Computed values

Task: estimate the PET-OMat-S (machine-learned potential) result for F6 Mo1 Na1 Tl2 (Fm-3m, cubic) (+1% isotropic strain within the (111) plane).
Answer: lowest Γ-point phonon frequency excluding acoustic modes (imaginary reported as negative) -44.86 cm⁻¹

Task: estimate the r2SCAN result for Ti4N3 (Cmmm) (-2.25% uniaxial strain along [010]).
Answer: lowest Γ-point phonon frequency excluding acoustic modes (imaginary reported as negative) 214.1 cm⁻¹